First-principles data

Interstitial Zr in diamond cubic Si (space group Fd-3m) (charge +2, spin 1, about C3v symmetry, nucleus: Si with 4 Si at 2.34 to 2.46 Å and 1 Zr at 2.85 Å, 2.85 Å from the atom with the most spin, mean of 3 alike) was studied in PBEsol on HSE06 geometries, where its net spin on the atom (in its Voronoi cell) equals 0.099 electrons. Within r2SCAN on HSE06 geometries, a defect pair of an oxygen-site vacancy and a carbon-for-oxygen substitution in monoclinic HfO2 (charge +1, spin 1/2, on the O site with 4 Hf at a mean 2.20 Å and the O site with 3 Hf at a mean 2.08 Å, about C1 symmetry, nucleus: Hf with 5 O at 2.04 to 2.17 Å and 1 C at 2.16 Å, 2.16 Å from the atom with the most spin) (remark: this charge is never the stable one) is found to have a net spin on the atom (in its Voronoi cell) of 0.021 electrons. Within r2SCAN on HSE06 geometries, a copper-for-silicon substitution in alpha-quartz SiO2 (space group No. 154) (charge +1, spin 2, about C2 symmetry, nucleus: Si with 4 O at 1.60 to 1.65 Å, 3.08 Å from the atom with the most spin, mean of 2 alike) (remark: a lower, rearranged state exists) is found to have a net spin on the atom (in its Voronoi cell) of -0.001 electrons. Within PBEsol on HSE06 geometries, a defect pair of an interstitial oxygen atom and a fluorine-for-carbon substitution in 4H-SiC (4H polytype, charge 0, spin 1/2, on the quasi-cubic site of C, about Cs symmetry, nucleus: Si with 4 C at 1.88 to 1.92 Å, 2.85 Å from the atom with the most spin, mean of 2 alike) (remark: probably depends on the cell's size) is found to have a net spin on the atom (in its Voronoi cell) of 0.043 electrons.